Computed values

Hf4ZrN5 [I4/m] by DFT-r2SCAN → theoretical density 12.44 g/cm³, decomposition energy (negative if stable) 43 meV atom⁻¹, cohesive energy Ec 7.40 eV/atom, DOS at EF 0.30 per eV per atom